We ran r²SCAN ΔSCF on r²SCAN+rVV10 geometries on a surface O atom (bonded to H and Al; accepting an H bond from O; level with the surface's top heavy atom; one of 5 alike) of OH-terminated α-Al2O3(1-102) with terminal and bridging OH densities of 4.1 and 4.1 nm⁻², respectively and found that its oxygen 1s ionisation energy referred to the vacuum level and calibrated against one measured line is 536.35 eV, its ΔEB(O 1s) relative to the substrate line is 0.53 eV, its initial-state contribution to the substrate-referenced oxygen 1s binding-energy shift is -0.34 eV and its screening component of the substrate-referenced oxygen 1s binding-energy shift is 0.87 eV.
When a two-atom system of uncharged S and Ar in free space (zero of energy at infinitely separated atoms, lowest electronic state obtained) is calculated with scalar-relativistic PBE0 (remark: not checked against measurements), the V(r = 1.6 Å) is 5.496 eV, the V(r = 1.8 Å) is 2.579 eV, the V(r = 2 Å) is 1.566 eV, the V(r = 2.2 Å) is 1.313 eV, the V(r = 2.4 Å) is 0.732 eV and the V(r = 2.6 Å) is 0.358 eV.
When substitutional N on the O site in monoclinic O2Zr (lowest-energy configuration for each charge state) is calculated with DFT-r2SCAN (remark: not checked against measurements), the trace of the relaxation volume tensor for q = +4, EF at the VBM is 9.2 Å3 and the relaxation volume (charge state +4, electron reservoir at the CBM) is 9.7 Å3.
When niobium-doped monoclinic ZrO2, S.G. P21/c, cation-site fractions 12.5% Nb and 3.12% compensating vacancies (0 GPa, Zr27Nb4O64 quasirandom supercell, single configuration) is calculated with r²SCAN+rVV10, the Born effective charge Z* of Nb (average) is 6.05 e, the Born effective charge Z* of Zr (average) is 5.36 e and the Born effective charge Z* of O (average) is -2.64 e.
We ran DFT-r2SCAN on interstitial H in zinc-blende AlAs [F-43m] (charge +1, Cs but nearly C3v symmetry, atom: the defect's H, with 1 As and 1 Al as neighbours) and found that its on-site force constant along the stiffest axis (all other atoms fixed) is 16.8 eV/Å², its middle eigenvalue of the on-site force-constant matrix with all other atoms held fixed is 0.30 eV/Å², its lowest eigenvalue of the single-atom Hessian (all other atoms frozen) is 0.28 eV/Å² and its harmonic zero-point energy difference (H minus D) is 48 meV.
When Re on a lattice site in Ge (spin magnetic moments of 1 and 0 μB in charge states 0 and -1, respectively) is calculated with DD-r²SCAN + one-dimensional multiphonon theory with HSE06 coupling (remark: from an extrapolated curve; other routes probably dominate; such values missed their lab check badly, and real capture can be far faster), the direct multiphonon hole capture cross-section at 300 K, charge state -1 is 4.2e-19 cm².
When the aqueous cleavage of the Si-O bond of Si(NH2)3-OSiH3 (a cluster model of silicon oxynitride) by water (3 further explicit waters, in pure water, associative path) is calculated with PBE0-D3(BJ)/SMD//B3LYP-D4 (remark: this method missed its lab check; the change with temperature is unreliable; probably overstates the barrier, as another protonated group would leave first), the log10 of the Eyring rate constant per bond (s⁻¹) in pure water at 80 °C is 1.2 and the log10 of the Eyring rate constant per bond (s⁻¹) in pure water at 160 °C is 2.6.
When an ordered monolayer of the phosphonic acid C4H11O3P (R-PO(OH)2 → RPO3H* + H*, R = butyl, H* on a surface anion) on bare wurtzite ZnO(10-10) is calculated with BEEF-vdW on rev-vdW-DF2 geometries (remark: not checked against measurements; a small difference, which magnifies errors; at one density or more, a proton has passed between the heads, so the equation gives their average form), the reaction energy ΔEr per molecule inserted into the monolayer (from 2.98 to 3.98 molecules/nm², negative if downhill) is -1.5 eV.
We ran r²SCAN+rVV10 on the reaction AlH3(NMe3) → AlH2(NMe3)* + H* (AlH3(NMe3) = trihydrido(trimethylamine)aluminium) at a full inhibitor layer of aniline (bound by aniline → C6H6N* + ½ H2; 1.9 per nm²), less one molecule per cell, on Ru (0001), bare (slab cell with a surface area of 1.57 nm²) (remark: not checked against measurements) and found that its ΔE‡ relative to the separated reactants is -4.20 eV, its Ea from the adsorbed state is 0.11 eV, its change in transition-state energy due to the inhibitor (inhibited − uninhibited, most favorable site on each) is 0.38 eV and its reaction energy from the separated reactants to the adsorbed products is -4.25 eV.
When the gas-phase reaction La(SiH3)3 → La(SiH3)2 + SiH3 is calculated with a collision-limit estimate on CCSD(T)//PBE0-D3(BJ) (remark: not checked against measurements), the log10 k∞ (s⁻¹), upper bound, 200 °C is -8.0, the log10 k∞ (s⁻¹), upper bound, 300 °C is -3.6 and the log10 k∞ (s⁻¹), upper bound, 400 °C is -0.6.
We ran PBE0-D3(BJ)/SMD//B3LYP-D4 with no outer waters on the equilibrium [CrCl3(H2O)3](aq) + Cl⁻(aq) ⇌ [CrCl4(H2O)2]⁻(aq) + H2O (remark: the same calculation in ωB97M-V/SMD missed its lab check; the method's mean absolute error on like measurements is 8.8 log units) and found that its log K for binding at 25 °C is 3.8.
We ran rev-vdW-DF2 on the Pd_Al defect 2.5 Å beneath the Al/Sc-terminated (111) surface of Al3Sc (remark: this method missed its lab check on pure metals) and found that its ΔE_sub (Pd from Pd(s), Al to Al(s)) is -0.70 eV and its seg. energy (ref. like site at depth 4.9 Å, negative favors this site) is 0.19 eV.
When the etch step (*O)SiF3 + HCl(g) → *OH + SiClF3(g) (HCl breaking the last Si-O back bond; once the site has reacted with 2 HF) on amorphous SiO2 with 4.1 OH per nm² (at a site where one Si atom starts bonded to F at 1.57, F at 1.57, F at 1.57, O at 1.59 Å, 1.45 nm² cell) is calculated with r²SCAN+rVV10 (remark: not checked against measurements; a better way to the gas may need less; one patch of a glass that a learned potential made; one site of one small amorphous model; the surface is metastable, as it has a lower form), the energy change on desorption of the gaseous product is 0.38 eV.
When gaseous AsH2Et (name: ethylarsine) is calculated with ωB97X-D3(BJ), the distance between the central As atom and a coordinating H atom is 1.520 Å, the distance between the central As atom and a coordinating C atom is 1.968 Å, the θ_C-As-H is 96 degrees and the bond angle ∠(H–As–H) is 92 degrees.
We ran ωB97M-V//PBE0-D3(BJ) on the gas-phase reaction BiCl2(SH) → BiCl2 + SH (remark: not checked against measurements) and found that its bond dissociation enthalpy at 298 K is 220.5 kJ/mol, its reaction Gibbs free energy at 298 K and 1 bar is 178 kJ/mol, its reaction Gibbs free energy at 500 K and 1 bar is 148 kJ/mol and its reaction Gibbs free energy at 700 K and 1 bar is 119 kJ/mol.
When the gas-phase reaction GeF4 + H2O → GeF3(OH) + HF is calculated with transition-state theory on ωB97M(2)//PBE0-D3(BJ) (remark: not checked against measurements; the barrier from the reactants' complex may be much higher), the log10 of the pseudo-first-order rate constant in s⁻¹ at 100 Pa of co-reactant and 200 °C is -3.1, the log10 of the pseudo-first-order rate constant in s⁻¹ at 100 Pa of co-reactant and 300 °C is -2.0 and the log10 of the pseudo-first-order rate constant in s⁻¹ at 100 Pa of co-reactant and 400 °C is -1.2.
When an O atom (in CH3O3S; bonded to S; one of 2 alike) of reacted MeSO3H (split into CH3O3S (on Si) and H (on N)) on amorphous Si3N4 with NH2 and NH surface densities of 4.3 and 4.3 nm⁻², respectively (adsorption density 0.86 nm⁻²) is calculated with HSE06 ΔSCF on r²SCAN+rVV10 geometries (remark: its lab check passed, but had no case like this; one small patch, and a learned potential made the glass; the surface is metastable, as it has a lower form; other products may be lower), the O 1s core ionization energy (relative to the vacuum level of the surface with no adsorbate, calibrated using one experimental peak) is 536.68 eV.
We ran RPBE ΔSCF on r²SCAN+rVV10 geometries on an F atom (bonded to 3 W of the surface) of reacted MoF6 (split into F4Mo (on W) and 2 × F (on W)) on bare (110)-oriented tungsten surface (adsorption density 0.88 nm⁻²) (remark: its lab check passed, but had no case like this; other products may be lower) and found that its F 1s binding energy (referenced to the Fermi level, calibrated to one measured line) is 684.82 eV.
We ran rev-vdW-DF2//r²SCAN+rVV10 on tricarbonyl(2,3-dimethylbutadiene)ruthenium adsorbed on a full inhibitor layer of bis(dimethylamino)dimethylsilane (bound by SiMe2(NMe2)2 → SiC4H12N* + C2H6N*; 1.1 per nm²), less one molecule per cell, on bare TiN(100) slab (slab cell with a surface area of 1.78 nm²) (remark: not checked against measurements) and found that its energy of molecular adsorption, with negative values meaning bound is -1.19 eV.
When the gas-phase reaction RuCp2 + Si(OH)4 → Ru(OSi(OH)3)Cp + CpH (second reactant: a molecular model of a silanol, in a model with no Si-H; surface modeled: silica) is calculated with PBE0-D3(BJ)//ωB97X-D3(BJ) (remark: not checked against measurements; the new group bends back onto the metal, which a surface may not allow), the ΔH_rxn at 298 K is 235.7 kJ/mol.
We ran LAK on r²SCAN geometries on an In atom (bonded to 6 O; 3.44 Å from the defect) at interstitial H (charge +1; as a hydroxyl; nearest metals Zn at 2.4 Å, Zn at 2.4 Å, Zn at 2.5 Å, Zn at 2.7 Å and Zn at 2.8 Å) in amorphous In-Ga-Zn oxide (In:Ga:Zn = 1:1:4) (remark: such values missed their lab check, which had only other elements; a learned potential made the glass) and found that its ¹¹⁵In quadrupolar coupling constant C_Q is 153 MHz.
We ran harmonic transition-state theory on rev-vdW-DF2 on the reaction Si(CH3)2(OCH(CH2N(CH3)2)(CH3))* → Si(CH3)(OCH(CH2N(CH3)2)(CH3))* + CH3* on Cu(111) (remark: this method missed its lab check on barriers) and found that its log10(kf/s⁻¹) at 200 °C is 2.6, its log10(kf/s⁻¹) at 300 °C is 4.5, its log10(kf/s⁻¹) at 400 °C is 5.9 and its log₁₀(k_−1/s⁻¹), reverse step, per site with θ = 1 for each reacting adsorbate, T = 300 °C is 9.7.
We ran DFT-HSE06 on Cu on Si's site in Si2N2O [Cmc21] (charge +1, spin 2, about C1 symmetry, nucleus: Cu with 1 O at 1.78 Å and 3 N at 1.85 to 1.97 Å, part of the defect and with the most spin) and found that its Voronoi spin population of the atom is 0.879 electrons, its Ns↑ − Ns↓ in the atom's PAW sphere is -0.006 electrons, its site-projected net spin of p character (PAW sphere) is 0.002 electrons and its integrated d spin density inside the atomic PAW sphere is 0.887 electrons.
When a Co atom (bonded to 5 C and Co) of intact adsorbed dicobalt hexacarbonyl tert-butylacetylene on Ir(111), with a quarter layer of O in fcc hollows (2×2) (coverage 0.98 per nm²) is calculated with r²SCAN ΔSCF on r²SCAN+rVV10 geometries (remark: its lab check passed, but had no case like this; its calibration, in a metal, may not carry over; at best metastable, as a reacted form is lower; less sure for a transition metal in a compound), the Co 2p3/2 binding energy (referenced to the Fermi level, calibrated to one measured line) is 780.04 eV.
When N at an interstitial site in AsGeSe [Pnna] is calculated with r²SCAN+rVV10 (remark: the spin is unsure; a lower state may be missing), the number of unpaired spins in charge state +1 is 0.0, the number of unpaired spins in charge state 0 is 1, the number of unpaired spins in charge state -1 is 0.0 and the N local moment for q = 0 (PAW sphere) is 0.01 μB.
We ran rev-vdW-DF2 on an ordered monolayer of the thiol C8H18S (R-SH → RS* + H*, R = octyl, H* on a surface anion) on bare (111) surface of Cu2O (Γ = 4.84 molecules nm⁻², 3/cell) (remark: this kind of calculation missed its lab check; such tilts were far too large; a non-stoichiometric surface may be more stable; the molecules pull a cation off the surface, and may etch it) and found that its average tilt of the tails away from the perpendicular to the surface is 33 degrees.
We ran r²SCAN+rVV10 on an isolated slab with 8 metal-atom layers built from bulk ferroelectric Pca21 HfO2 in the (010) orientation (polar axis along c, 2 H2O adsorbed on each surface per 26 Å² cell) (remark: not checked against measurements) and found that its surface stress along the 5.04 Å cell edge (tensile positive) is -1.32 N/m, its surface stress f⊥ (perpendicular to the 5.04 Å cell edge, positive for tension) is -1.65 N/m and its absolute in-plane shear surface stress parallel to the 5.04 Å cell edge is 0.00 N/m.
When anatase TiO2 co-doped with 1 Y and 1 Ta on Ti sites per 8 formula units (most stable arrangement identified, P1 cell fully relaxed at 0 GPa) is calculated with r²SCAN+rVV10 (remark: not checked against measurements), the smallest of the lattice parameters a, b and c is 3.785 Å, the intermediate lattice parameter is 3.846 Å, the longest lattice parameter is 10.096 Å, the V_cell/Z is 36.74 Å3 and the Δr_max from ideal atomic positions is 0.55 Å.
We ran r²SCAN-D4//ωB97X-D3(BJ) on the gas-phase dissociative ionization e⁻ + MnOF2 → MnF2⁺ + O + 2 e⁻ (remark: not checked against measurements) and found that its 0 K thermochemical threshold energy is 14.20 eV.
We ran CCSD(T)//ωB97X-D3(BJ) on the gas-phase dissociative ionization e⁻ + FeS2 → FeS⁺ + S + 2 e⁻ (remark: not checked against measurements; a ground state's spin is unsure) and found that its 0 K thermochemical threshold energy is 10.73 eV.
When ZnO (P63mc) with Zr on 1.39% of the Zn sites (5.9×10²⁰ cm⁻³) (periodic array of neutral dopants, at the undoped r2SCAN lattice, no spin-orbit coupling) is calculated with DFT-r2SCAN (remark: the same calculation in HSE06 missed its lab check), the Fermi level position with respect to the valence band edge (EF − Ev) is 2.419 eV, the blue shift of the absorption edge is 1.324 eV, the electron optical mass is 0.474 m₀ and the unscreened plasma energy ħω_p is 1.85 eV.
When an O atom (bonded to 3 Ga; 3.52 Å from the defect) (the lower in coupling of 2 such) at an O vacancy (charge +2; the missing O was bonded to 3 Ga; nearest metals Ga at 1.9 Å, Ga at 2.0 Å, Ga at 2.1 Å, Ga at 2.7 Å and Ga at 2.9 Å) in am-Ga2O3 is calculated with HSE06 on r²SCAN geometries (remark: such values missed their lab check; a learned potential made the glass), the ¹⁷O C_Q is 4.47 MHz.